{"formula": "Na2CaCl4 (sodium calcium chloride)", "sg": "Imma", "xc": "r2SCAN", "calculated band gap [eV]": 5.95}